Simulation summary

LDA gives Ca$_3$BAsO$_3$ (P6$_3$/mmc) (remark: doubtful: it includes the strain energy of another functional's geometry) a formation enthalpy of -2.65 eV per atom. HSE12s gives Ti$_2$HfBi (P4/mmm) (at the lattice parameters of Ti$_2$TaBi) a frequency of the lowest Γ-point optical mode (negative values denote imaginary frequencies) of 110.6 cm⁻¹.